We ran r²SCAN on Li2PuN2 (No. 164) and found that its electrons per atom (filled shells, Pu 6d) is 1.7, its band centre from the Fermi level (filled shells, Pu 6d) is -3.57 eV, its electrons per atom (filled shells, Pu 5f) is 5.0, its band centre from the Fermi level (filled shells, Pu 5f) is -1.69 eV, its electrons per atom (filled shells, N 2p) is 4.1 and its band centre from the Fermi level (filled shells, N 2p) is -3.11 eV.
When C22H16Cl2N6O4 (P-1) is calculated with r2SCAN+rVV10, the electrons per atom (filled shells, N 2p) is 3.4, the band centre from the valence band top (filled shells, N 2p) is -3.38 eV, the electrons per atom (filled shells, Cl 3p) is 5.0 and the band centre from the valence band top (filled shells, Cl 3p) is -3.25 eV.